Compound & Symmetry & Functional & Result \\
\hline
La₃Co₃Ag & P6₃/m, No. 176 & r²SCAN & size of the Co NMR quadrupolar coupling CQ 16.1 MHz; maximum cobalt nuclear quadrupole resonance (NQR) frequency 3.16 MHz; electric field gradient (EFG) Vzz at silver nuclei -1.27 ×10²¹ V/m²; Ag-site field-gradient asymmetry parameter 0.31 \\
K₂HgO₂ & I4/mmm, No. 139 & r²SCAN & size of the O NMR quadrupolar coupling CQ 8.83 MHz; maximum oxygen nuclear quadrupole resonance (NQR) frequency 2.65 MHz \\
TlAgZrSe₃ & P2₁/m, No. 11 & r2SCAN+rVV10 & size of the Zr NMR quadrupolar coupling CQ 16.9 MHz; maximum zirconium nuclear quadrupole resonance (NQR) frequency 4.76 MHz \\
LaIrAs & I4₁md, No. 109 & r²SCAN & size of the As NMR quadrupolar coupling CQ 14.9 MHz; maximum arsenic nuclear quadrupole resonance (NQR) frequency 7.44 MHz \\